Simulation summary

Formula & Space group & Theory & Formation energy [eV/atom] \\
\hline
LaAuO2 & R-3m & r2SCAN & -2.4 \\
SrAu2 & Imma & PBE & -0.7 \\